Calculated properties

gallium nitride (0001) contacted by lithium was studied in r2SCAN, where its interfacial energy equals 0.24 J/m².
SiGe(110) contacted by lanthanum monosilicide was studied in r2SCAN, where its interfacial energy equals 0.16 J/m².
H-terminated diamond(110) contacted by molybdenum phosphide was studied in r2SCAN, where its interfacial energy equals 1.01 J/m².
Within r2SCAN, c-BN(110) contacted by AuGa2 is found to have an interfacial energy of 3.65 J/m².
Within r2SCAN, LaIr2 on 3C-SiC(110) is found to have an interfacial energy of 2.01 J/m².
Within r2SCAN, zinc selenide (110) contacted by Y3Si5 is found to have an interfacial energy of -0.51 J/m².
F-terminated diamond(110) contacted by trichromium silicide was studied in r2SCAN, where its interfacial energy equals -1.56 J/m².
Within r2SCAN, silicon(111) contacted by erbium monosilicide, with B segregation is found to have an interfacial energy of 1.03 J/m².
zinc oxide (000-1) contacted by MgAg was studied in r2SCAN, where its interfacial energy equals -1.55 J/m².
Within r2SCAN, SiGe(100) contacted by MgEr is found to have an interfacial energy of -1.66 J/m².
gallium nitride (0001) contacted by VCoSi was studied in r2SCAN, where its interfacial energy equals 2.66 J/m².
Within r2SCAN, F-terminated diamond(111) contacted by ScPd is found to have an interfacial energy of -5.11 J/m².